* hexagonal KInO₂ [P6₃/mmc], biaxially strained by +2% in the (112̄0) plane, cell otherwise fixed: LDA min. optical phonon freq. at Γ (imag. as negative) 52.91 cm-1
* rhombohedral MgCd₂ZnS₄ [R3m]: HSE03 average electron effective mass 0.19 m0
* orthorhombic TaPSe [Immm]: vdW-DF-C09 density of states within about 0.4 eV of the Fermi energy 0.404 states/eV per atom
* tetragonal Ti₂ZnPb [P4/mmm], using the Ti₂ZnGa cell parameters: GGA-PBEsol min. optical phonon freq. at Γ (imag. as negative) 164.3 cm-1